Simulation summary

According to PET-OMat-S (machine-learned potential), Cd3SnS4 [Cmmm] has a shear modulus (VRH average) of 28.61 GPa, an E_Hill of 74.61 GPa, a Poisson's ratio (Voigt–Reuss–Hill average) of 0.304, a polycrystalline P-wave velocity of 4.277 km/s, an aggregate shear-wave velocity VS of 2.270 km/s and a ΘD (elastic) of 270.2 K.

According to r²SCAN, cinnabar-type CdTe [P3121] has a shear modulus (VRH average) of 18.18 GPa, an E_Hill of 48.15 GPa, an energy relative to wurtzite of 95.39 meV/atom, a Poisson's ratio (Voigt–Reuss–Hill average) of 0.324 and a polycrystalline P-wave velocity of 3.319 km/s. In experiments on CdTe (F-43m), the shear modulus is 14.2 GPa and the Poisson's ratio is 0.4. In experiments on CdTe (zincblende, F-43m), the Young's modulus is 37 GPa and the longitudinal speed of sound is 3.35 km/s.